Simulation summary

When the monoclinic Pd$_{5}$Ge (1 1 0) surface (space group C2/m, monoclinic) (outermost layer Pd, subsurface Pd and Ge) is calculated with r2SCAN meta-GGA, the surface energy σ is 1.4 J/m2.
We ran r2SCAN meta-GGA on the (101) surface of MnP-type WP (space group Pnma) (ending in P over P and W) and found that its surface energy σ is 1.5 J/m2.
When the monoclinic As$_{2}$Se$_{2}$S (0 0 1) surface (space group C2/m, monoclinic) (outermost layer As, subsurface Se) is calculated with r2SCAN+rVV10, the surface energy σ is 0.3 J/m2.
We ran r2SCAN meta-GGA on the marcasite-type RuN$_{2}$ (0 1 0) surface (outermost layer N, subsurface Ru) and found that its surface energy σ is 1.6 J/m2.
We ran r2SCAN meta-GGA on the triclinic Er$_{4}$Pt$_{9}$Al$_{24}$ (0 1 0) surface (space group P$\bar{1}$, triclinic) (outermost layer Al, subsurface PtAl) and found that its surface energy σ is 1.8 J/m2.
When the monoclinic Ba$_{3}$Al$_{10}$GeO$_{20}$ (0 1 0) surface (space group C2/m, monoclinic) (outermost layer 2 O, subsurface 2 Al) is calculated with r2SCAN meta-GGA, the surface energy σ is 2.3 J/m2.
When the monoclinic YSc$_{2}$ (0 0 1) surface (space group C2/m, monoclinic) (outermost layer Y, subsurface Sc) is calculated with r2SCAN meta-GGA, the surface energy σ is 1.1 J/m2.
When the cubic Ni$_{2}$MnAl (1 1 1) surface (space group Fm$\bar{3}$m, cubic) (outermost layer half a layer of Mn, subsurface Ni) is calculated with r2SCAN meta-GGA, the surface energy σ is 2.3 J/m2.
When the monoclinic TaS$_{3}$ (1 0 0) surface (space group C2/m, monoclinic) (outermost layer 2 S, subsurface 2 S and 2 S) is calculated with r2SCAN+rVV10, the surface energy σ is 0.2 J/m2.
We ran r2SCAN+rVV10 on the rhombohedral ordered Ba$_{0.8}$Ca$_{0.2}$S (10$\bar{1}$7) surface (space group R$\bar{3}$m, rhombohedral) (outermost layer half a layer of S, subsurface Ba, S, Ba, S and Ca) and found that its surface energy σ is 0.6 J/m2.
When the rhombohedral Ca$_{2}$Pd$_{3}$Ge (0001) surface (space group R$\bar{3}$m, rhombohedral) (outermost layer half a layer of Ge, subsurface Ca) is calculated with r2SCAN meta-GGA, the surface energy σ is 1.0 J/m2.
We ran r2SCAN meta-GGA on the triclinic Rb$_{2}$Pb$_{4}$O$_{7}$ (0 1 0) surface (space group P$\bar{1}$, triclinic) (outermost layer Rb$_{2}$PbO$_{2}$, subsurface O) and found that its surface energy σ is 0.3 J/m2.
We ran r2SCAN meta-GGA on the orthorhombic Ba$_{2}$Sc$_{2}$O$_{5}$ (1 1 0) surface (space group Pbam, orthorhombic) (outermost layer O, subsurface BaSc) and found that its surface energy σ is 0.8 J/m2.
When the monoclinic Ba$_{2}$Bi$_{2}$O$_{5}$ (1 0 0) surface (space group P2$_{1}$/c, monoclinic) (outermost layer half a layer of O, subsurface Bi) is calculated with r2SCAN meta-GGA, the surface energy σ is 0.3 J/m2.
When the orthorhombic La$_{5}$CuTi$_{2}$O$_{7}$S$_{5}$ (0 0 1) surface (space group Pnma, orthorhombic) (outermost layer S, subsurface half a layer of La, LaS and O) is calculated with r2SCAN meta-GGA, the surface energy σ is 0.7 J/m2.
When the orthorhombic Ba$_{2}$PdPtIn$_{4}$ (1 0 0) surface (space group Amm2, orthorhombic) (outermost layer half a layer of BaPd, subsurface In) is calculated with r2SCAN meta-GGA, the surface energy σ is 0.9 J/m2.
When the (100) surface of BaBiO3 (space group Pm-3m) (ending in half a plane of BiO2 over BaO) is calculated with r2SCAN meta-GGA, the surface energy σ is 0.7 J/m2.
We ran r2SCAN meta-GGA on the triclinic Fe$_{3}$Al$_{2}$Si$_{3}$ (0 1 0) surface (space group P$\bar{1}$, triclinic) (outermost layer Si, subsurface Al) and found that its surface energy σ is 2.0 J/m2.
We ran r2SCAN meta-GGA on the rhombohedral Th$_{3}$N$_{4}$ (10$\bar{1}$1) surface (space group R$\bar{3}$m, rhombohedral) (outermost layer N, subsurface Th) and found that its surface energy σ is 1.5 J/m2.
When the hexagonal Sc$_{2}$RuAl$_{3}$ (0001) surface (space group P6$_{3}$/mmc, hexagonal) (outermost layer half a layer of Al, subsurface Sc) is calculated with r2SCAN meta-GGA, the surface energy σ is 2.0 J/m2.
When the tetragonal Ba$_{2}$Sr$_{2}$Bi$_{2}$O (1 0 0) surface (space group I4/mmm, tetragonal) (outermost layer Ba$_{2}$Sr$_{2}$Bi$_{2}$O, subsurface Ba$_{2}$Sr$_{2}$Bi$_{2}$O) is calculated with r2SCAN+rVV10, the surface energy σ is 0.9 J/m2.
When the tetragonal BaNiS$_{2}$ (0 0 1) surface (space group P4/nmm, tetragonal) (outermost layer S, subsurface Ba) is calculated with r2SCAN meta-GGA, the surface energy σ is 0.3 J/m2.
We ran r2SCAN meta-GGA on the tetragonal InPS$_{4}$ (0 0 1) surface (space group I$\bar{4}$, tetragonal) (outermost layer half a layer of In, subsurface 2 S) and found that its surface energy σ is 0.5 J/m2.
We ran r2SCAN+U on the (11-20) surface of FeAlF6 (space group R-3) (ending in F over F, F and FeAl) and found that its surface energy σ is 0.9 J/m2.
We ran r2SCAN+rVV10 on the (111) surface of cubic BaCl2 (space group Fm-3m) (ending in Cl over Ba) and found that its surface energy σ is 0.3 J/m2.
We ran r2SCAN+U on the monoclinic Ba$_{2}$W$_{3}$O$_{10}$ (0 0 1) surface (space group C2/m, monoclinic) (outermost layer half a layer of O, subsurface WO$_{2}$) and found that its surface energy σ is 0.7 J/m2.
When the (100) surface of K3OCl (space group Pnma) (ending in 2 K over Cl) is calculated with r2SCAN+rVV10 (remark: The ionisation energy lies outside the usual range, so it may be wrong), the surface energy σ is 0.3 J/m2.
We ran r2SCAN+rVV10 on the tetragonal Eu$_{4}$As$_{2}$O (1 0 1) surface (space group I4/mmm, tetragonal) (outermost layer half a layer of EuO, subsurface Eu) and found that its surface energy σ is 0.8 J/m2.
We ran r2SCAN+rVV10 on the monoclinic Mg$_{3}$Se$_{2}$S (0 1 0) surface (space group Cc, monoclinic) (outermost layer Mg$_{2}$SeS, subsurface Mg$_{2}$Se$_{2}$) and found that its surface energy σ is 0.7 J/m2.
When a (0 0 1) slab of triclinic Pr$_{2}$SiO$_{4}$(CN$_{2}$) (space group P$\bar{1}$, triclinic) (outermost layer ON, subsurface Pr) is calculated with r2SCAN meta-GGA, the surface energy σ is 0.7 J/m2.
When a (1 0 1) slab of scandium silver nitride (Sc3AgN) (space group #140) (top layer half a plane of ScAg, then Sc) is calculated with r2SCAN meta-GGA, the surface energy σ is 1.8 J/m2.
When the orthorhombic Ca$_{2}$YAu$_{3}$ (1 3 0) surface (space group Cmmm, orthorhombic) (outermost layer half a layer of Au, subsurface Au and Ca$_{2}$Y) is calculated with r2SCAN meta-GGA, the surface energy σ is 1.0 J/m2.